Computed values

A (101̄0) slab of La₂RuCo₃ in P6₃/mmc (8.9 Å thick film) was studied in DFT-r2SCAN, where its DOS within ~0.2 eV of E_F equals 0.774 states/eV per atom, its spin polarization near E_F equals -29.57 % and its maximum local spin moment equals 1.947 μB.
The (100) surface of BaPt2Ga2 in P4/nmm (4.4 Å film) was studied in DFT-PBEsol (remark: doubtful), where its DOS within ~0.2 eV of E_F equals 0.394 states/eV per atom.
Sb₃Te₂Se₂ in C2/m was studied in DFT-r2SCAN, where its DOS within ~0.2 eV of E_F equals 0.384 states/eV per atom.
Within BEEF-vdW, Zr₃Ir₂AuAl₃ in P6̄2m is found to have a DOS within ~0.2 eV of E_F of 0.322 states/eV per atom.
A (110) slab of HfZrCoNi in Amm2 (3.8 Å thick film) was studied in DFT-r2SCAN, where its DOS within ~0.2 eV of E_F equals 0.939 states/eV per atom.
Y4NbN5 in I4 was studied in DFT-HSE06, where its DOS within ~0.2 eV of E_F equals 0.234 states/eV per atom.
A (001) surface slab of TiNiCu₂ (film thickness ca. 10 Å, Miller indices {001} in the underlying tetragonal lattice, Ag substitution at the outermost Cu positions) was studied in DFT-PBEsol, where its DOS within ~0.2 eV of E_F equals 0.637 states/eV per atom.
Within DFT-r2SCAN, Sc₂S in P4/nmm is found to have a DOS within ~0.2 eV of E_F of 0.715 states/eV per atom.
A (101) surface slab of BaMg (approximately 12 Å thick, with Ca on the outermost Ba sites) was studied in DFT-r2SCAN, where its DOS within ~0.2 eV of E_F equals 0.949 states/eV per atom.
Within DFT-r2SCAN, the (110) surface of Fe5Si in P4/mmm (7.9 Å film) is found to have a DOS within ~0.2 eV of E_F of 0.657 states/eV per atom, a spin polarization near E_F of -40.77 % and a maximum local spin moment of 3.006 μB.
C54-titanium disilicide was studied in DFT (LDA), where its DOS within ~0.2 eV of E_F equals 0.375 states/eV per atom.
Within DFT (LDA), a (112̄0) slab of BaRhCu₂ in R3m (8.6 Å thick film) is found to have a DOS within ~0.2 eV of E_F of 0.538 states/eV per atom.